Simulation summary

[DFT (r2SCAN)] orthorhombic ZnAl2GeN4 [Pmn2_1, No. 31], temperature: 300: lattice thermal conductivity along c at 300 K by the Boltzmann equation in r2SCAN = 77.98 W/(m K)
[DFT (r2SCAN)] orthorhombic BeAl2SiN4 [Pmn2_1, No. 31], temperature: 300: lattice thermal conductivity along c at 300 K by the Boltzmann equation in r2SCAN = 97.49 W/(m K)
[r2SCAN+rVV10] Cd4BeIn2Te8 [I-4m2], temperature: 300: lattice thermal conductivity along c at 300 K by the Boltzmann equation in r2SCAN = 3.02 W/(m K)
[DFT (r2SCAN)] CuHg2AlTe4 [I-4], temperature: 300: lattice thermal conductivity along c at 300 K by the Boltzmann equation in r2SCAN = 1.26 W/(m K)
[r2SCAN+rVV10] tetragonal Cu2CdGeTe4 [I-42m, No. 121], temperature: 300: lattice thermal conductivity along c at 300 K by the Boltzmann equation in r2SCAN = 4.37 W/(m K)
[DFT (r2SCAN)] monoclinic Hf2TiO6 [C2/c, No. 15], temperature: 300: lattice thermal conductivity along c at 300 K by the Boltzmann equation in r2SCAN = 5.66 W/(m K)
[DFT (r2SCAN)] HgTeO4 [C2/c], temperature: 300: lattice thermal conductivity along c at 300 K by the Boltzmann equation in r2SCAN = 8.03 W/(m K)
[DFT (r2SCAN)] orthorhombic CdAl4As4S [Imm2, No. 44], temperature: 300: lattice thermal conductivity along c at 300 K by the Boltzmann equation in r2SCAN = 13.98 W/(m K)